First-principles data

Within r2SCAN+rVV10, ZrBrCl (P-6m2, hexagonal) (temperature: 300) is found to have a maximum over directions of the lattice thermal conductivity (LTC) at room temperature using r²SCAN with a dispersion correction of 26.5 W m⁻¹ K⁻¹, a minimum principal component of κph(300 K) from the BTE at the r²SCAN level of 1.00 W m⁻¹ K⁻¹, a lattice thermal conductivity anisotropy κ_max/κ_min at room temperature (dispersion-corrected r2SCAN) of 26.6, a κL (avg., isotopically pure, 300 K, r2SCAN-BTE) of 19.06 W m⁻¹ K⁻¹, a mean fractional phonon linewidth at room temperature from r²SCAN Boltzmann transport calculations of 0.5 % and a phonon mean-free-path at a normalised accumulated thermal conductivity of 0.5 at room temperature (Peierls–Boltzmann equation, r²SCAN) of 61.0 nm.